At the HSE06@PBE level, Li2NbBiO6 in R3 (-1% uniaxial strain along [0001]) shows a theoretical minimum vertical band gap of 3.116 eV.
At the AM05 level, the barium magnesium phosphide BaMg2P2 in P-3m1 (biaxial ε_∥ = +1.2%, (10-10) plane) shows a theoretical minimum vertical band gap of 1.739 eV.